Simulation summary

## Ag-Al compound Ag3Al4 (space group I4mm)
DFT-r2SCAN results
width of the hyperbolic region: 0.00 eV
avg. Im ε_inter for λ from 800 to 2500 nm: 57